DFT results

1. gaseous B(NCO)3, name: tris(isocyanato)borane: ωB97M-V//ωB97X-D3(BJ) (remark: not checked against measurements) IP_vert 11.48 eV, adiabatic IP 10.92 eV, electron affinity (adiabatic) 0.50 eV, anion vertical electron detachment energy (VEDE) 1.34 eV
2. gaseous MoCl3, name: molybdenum trichloride: ωB97M-V//ωB97X-D3(BJ) (remark: not checked against measurements) IP_vert 9.31 eV, adiabatic IP 9.11 eV, vertical electron affinity 1.77 eV, electron affinity (adiabatic) 2.52 eV, anion vertical electron detachment energy (VEDE) 3.15 eV
3. gaseous RhCp(NMe3), name: (cyclopentadienyl)(trimethylamine)rhodium: r2SCAN-D4//ωB97X-D3(BJ) (remark: not checked against measurements) IP_vert 5.75 eV, adiabatic IP 5.45 eV
4. gaseous XeF, name: xenon monofluoride: B2GP-PLYP-D3(BJ)//ωB97X-D3(BJ) (remark: not checked against measurements) IP_vert 11.86 eV, adiabatic IP 10.44 eV, vertical electron affinity 3.06 eV, adiabatic electron affinity (optimised anion fragmented but still loosely held together) 3.49 eV, vertical detachment energy (VDE) of the anion as a loosely bound fragment complex 3.55 eV
5. gaseous TaHF4, name: tetrafluorohydridotantalum: CCSD(T)//ωB97X-D3(BJ) (remark: not checked against measurements) IP_vert 12.86 eV, adiabatic ionization potential with rearrangement of the cation 10.13 eV, vertical electron affinity 0.37 eV, electron affinity (adiabatic) 1.17 eV, anion vertical electron detachment energy (VEDE) 2.13 eV
6. gaseous SbMe, name: methylantimony: r2SCAN-D4//ωB97X-D3(BJ) (remark: not checked against measurements) IP_vert 8.14 eV, adiabatic IP 8.08 eV, vertical electron affinity 0.88 eV, electron affinity (adiabatic) 0.95 eV, anion vertical electron detachment energy (VEDE) 0.93 eV
7. gaseous AsO, name: arsenic monoxide: r2SCAN-D4//ωB97X-D3(BJ) (remark: not checked against measurements) IP_vert 8.55 eV, adiabatic IP 8.51 eV, vertical electron affinity 1.34 eV, electron affinity (adiabatic) 1.47 eV, anion vertical electron detachment energy (VEDE) 1.52 eV
8. gaseous Ga(MeCp), name: (methylcyclopentadienyl)gallium: B2GP-PLYP-D3(BJ)//ωB97X-D3(BJ) (remark: not checked against measurements) IP_vert 8.50 eV, adiabatic IP 7.85 eV
9. gaseous InMe(NH2), name: amido(methyl)indium: ωB97M-V//ωB97X-D3(BJ) (remark: not checked against measurements) IP_vert 7.32 eV, adiabatic IP 6.20 eV, vertical electron affinity 1.03 eV
10. gaseous SeHEt, name: ethylhydridoselenium: PBE0-D3(BJ)//ωB97X-D3(BJ) IP_vert 8.74 eV
11. gaseous WF(NH2), name: amidofluorotungsten: CCSD(T)//ωB97X-D3(BJ) (remark: not checked against measurements; a ground state's spin is unsure) IP_vert 7.57 eV, adiabatic IP 7.47 eV, vertical electron affinity 0.31 eV, electron affinity (adiabatic) 0.95 eV
12. gaseous GeHF, name: fluorogermylene: B2GP-PLYP-D3(BJ)//ωB97X-D3(BJ) IP_vert 9.90 eV
13. gaseous Y(MeCp), name: (methylcyclopentadienyl)yttrium: r2SCAN-D4//ωB97X-D3(BJ) (remark: not checked against measurements; a ground state's spin is unsure) IP_vert 5.07 eV, adiabatic IP 5.01 eV, vertical electron affinity 0.81 eV, electron affinity (adiabatic) 0.89 eV
14. gaseous AlH(OMe), name: hydrido(methoxo)aluminium: PBE0-D3(BJ)//ωB97X-D3(BJ) (remark: not checked against measurements) IP_vert 7.80 eV, adiabatic IP 6.96 eV, vertical electron affinity 0.68 eV, electron affinity (adiabatic) 1.06 eV, anion vertical electron detachment energy (VEDE) 1.37 eV
15. gaseous WO(NH2), name: amidooxotungsten: PBE0-D3(BJ)//ωB97X-D3(BJ) (remark: not checked against measurements) IP_vert 8.32 eV, vertical electron affinity 1.04 eV
16. gaseous BeF2, name: beryllium difluoride: ωB97M-V//ωB97X-D3(BJ) (remark: not checked against measurements; unsure, as CCSD(T) disagrees) IP_vert 15.09 eV, adiabatic IP 14.76 eV